Simulation summary

MgY2Al (Fm-3m) | DFT (r2SCAN) | near-Fermi-level density of states (DOS, window half-width ≈ 0.2 eV) 0.542 states/eV per atom | average v$_{F}$ 3.918 10⁵ m/s | G$_{H}$ 39.12 GPa | Hill Young's modulus E$_{H}$ 95.58 GPa | elastic tensor component C$_{11}$ 82.52 GPa | elastic tensor component C$_{12}$ 44.56 GPa
15R-silicon carbide, under an applied pressure of 5 GPa | DFT (r2SCAN) | ε(0) 9.8 [expt.: SiC (15R, R3m) at ambient pressure: static permittivity = 9.7 (in the basal plane)]
ThOHBr (R$\bar{3}$m, rhombohedral) | r2SCAN+D3(BJ) | effective mass of electrons 2.80 m₀
Sr-Co-Ru compound Sr$_{8}$Co$_{3}$Ru (Pm$\bar{3}$m, cubic), in the unit cell of Sr$_{8}$RuIr$_{3}$ | hybrid DFT (HSE06) (remark: doubtful) | magnetic moment per atom 0.47 μB/atom
FeBe3 (P4/mmm) | MACE-MPA-0 (machine-learned potential) (remark: not the ground state) | average volume per atom 8.1 Å³/atom
AgIn$_{2}$AlF$_{6}$ (silver indium aluminum fluoride) (Fm$\bar{3}$m, cubic) | DFT-LDA | effective mass of electrons 0.56 m₀
MgH$_{4}$O$_{2}$I$_{2}$ (C2/m, monoclinic) | DFT-LDA | effective mass of electrons 0.32 m₀
sphalerite (zinc sulfide) | hybrid DFT (HSE06) | computed band gap E$_{g}$ 3.39 eV [expt.: band gap = 3.6 eV (sphalerite, at Γ)]
Ag2SnGeBr6 (R3), -3% uniaxial strain along [0001] | DFT (r2SCAN) | computed minimum vertical band gap 2.952 eV
Ga$_{3}$Al$_{2}$NSb$_{4}$ (R3m, rhombohedral) | HISS | computed band gap E$_{g}$ 0.00 eV
Cs2PtP2 (Cmcm) | DFT (r2SCAN) | effective mass of electrons 0.67 m₀
In$_{5}$SnSb$_{3}$Te (P1, triclinic) | DFT (r2SCAN) | formation energy from the elements -0.24 eV atom⁻¹